Simulation summary

ScY₂La₃O₉ [Cm] by HSE -> theoretical max. energy gap near EF 5.281 eV, theoretical gap between the highest occupied and lowest unoccupied levels 5.281 eV
(101) Mo₂VB₂ surface [P4/mbm], 8.2 Å film by r²SCAN -> DOS near EF (about ±0.2 eV) 0.486 states/eV per atom
Ti₄P₃ [I-43d], S dopant on a P site, 1 in 12 by r²SCAN -> cell length a 7.409 angstrom, average distance from the dopant site to its 8 nearest neighbors 2.589 angstrom, change in average atomic volume -0.112 %
Mn2TiSe4 [Cm], (010) surface, 8.7 Å film by r²SCAN -> surface energy 0.44 J/m^2
(11-20) BiSrBaAt surface [R3m], 10.0 Å film by GGA-PBEsol -> ionisation energy 3.52 eV
SnVS₃Se [Ima2] by PBEsol+DMFT -> theoretical energy band gap 0.00 eV
V₅KS₈ [C2/m] by optB88-vdW -> DOS near EF (about ±0.4 eV) 0.759 states/eV per atom, spin polarization ratio near the Fermi energy 54.89 %, largest local spin magnetic moment μ_spin 1.837 Bohr magnetons
(100) VAg₂KO₄ surface [I-42m], 11.6 Å film by HSE -> theoretical minimum direct band gap 2.648 eV